First-principles data

Q: What does r²SCAN give for WVS4 (P-3m1)?
A: The average DOS within approximately ±0.4 eV of the Fermi level is 0.149 states/eV per atom, the spin polarization near the Fermi level is -35.12 % and the largest atomic spin magnetic moment is 0.840 μB.

Q: What does revPBE give for orthorhombic Sn4CuAu3 (Pmma, #51) (+3% [001] uniaxial strain, lateral dimensions fixed)?
A: The average DOS within approximately ±0.4 eV of the Fermi level is 0.369 states/eV per atom.

Q: What does LAK give for Cd5HgTe6 (C2/m) (remark: doubtful)?
A: The average DOS within approximately ±0.4 eV of the Fermi level is 0.120 states/eV per atom.

Task: estimate the r²SCAN result for tetragonal Sn2Ba3Te7 (I4/mmm, #139) (under 0.5 GPa pressure) (remark: doubtful).
Answer: average DOS within approximately ±0.4 eV of the Fermi level 0.303 states/eV per atom

Q: What does PBEsol give for Ta2NbC3 (P-6m2) (-3% uniaxial strain along [0001], other dimensions held)?
A: The average DOS within approximately ±0.4 eV of the Fermi level is 0.395 states/eV per atom.

Task: estimate the r²SCAN+D3(BJ) result for monoclinic ReMo2TaS8 (P2/m, #10) (under 4.5 GPa pressure).
Answer: average DOS within approximately ±0.4 eV of the Fermi level 0.482 states/eV per atom

Task: estimate the PBE result for monoclinic Cu2OS (P21/m, #11).
Answer: average DOS within approximately ±0.4 eV of the Fermi level 0.509 states/eV per atom

Q: What does LDA+U give for orthorhombic Cu3LaBa2O7?
A: The average DOS within approximately ±0.4 eV of the Fermi level is 0.399 states/eV per atom.

Task: estimate the r²SCAN result for monoclinic ordered TiSi0.625Ge0.375 (C2/m, #12) (remark: doubtful: the average over energy may be far from the value at the Fermi level itself, and can even change the other way).
Answer: average DOS within approximately ±0.4 eV of the Fermi level 0.526 states/eV per atom

Q: What does optB88-vdW give for hexagonal AlMg14Sb (P-6m2, #187)?
A: The average DOS within approximately ±0.4 eV of the Fermi level is 0.401 states/eV per atom.

Q: What does LDA give for trigonal Fe3SSe2 (P-3m1, #164)?
A: The average DOS within approximately ±0.4 eV of the Fermi level is 1.220 states/eV per atom, the spin polarization near the Fermi level is -48.98 % and the largest atomic spin magnetic moment is 2.846 μB.

Task: estimate the optB86b-vdW result for monoclinic Zr5HfN6 (P2/m, #10) (+2.4% biaxial strain parallel to (001)).
Answer: average DOS within approximately ±0.4 eV of the Fermi level 0.326 states/eV per atom